Computed values

Crystal, Symmetry, Case, Method, Result
ScAuPd, P4/mmm, -, PBEsol, bulk modulus 141 GPa
W3Co2Al3, P-62m, on the lattice of Ti3Co2Al3, PBEsol, density of states within about 0.2 eV of the Fermi energy 0.790 states/eV per atom; Voigt–Reuss–Hill shear modulus 60.82 GPa; Hill Young's modulus EH 165.7 GPa; elastic modulus C11 277.4 GPa; elastic modulus C12 148.2 GPa; elastic modulus C13 178.2 GPa
HfSiSe, P4/nmm, +1% biaxial strain in the (100) plane, PBEsol, lowest optical-branch frequency at the BZ center (negative for an imaginary mode) 93.43 cm⁻¹
AlGa3Se3S, P3m1, +1.5% biaxial strain in the (0001) plane, revM11, calculated minimum direct band gap 6.157 eV
Pt2Ga5, R-3m, -, PBEsol, formation energy from the elements -0.46 eV per atom
NiCo4, Immm, -, BEEF-vdW, net magnetic moment μ 1.47 μ_B/atom
Hg2Cd2MgS5, C2/m, -, PET-OMAD-S (machine-learned potential), bulk modulus 73 GPa
In2Se, Pnnm, -, HLE17, density of states within about 0.4 eV of the Fermi energy 0.274 states/eV per atom